Computed values

Calculations on hexagonal Li2CuAs (P6_3/mmc, #194) with vdW-DF3-opt1 yield a ΔE_f of -0.5 eV per atom.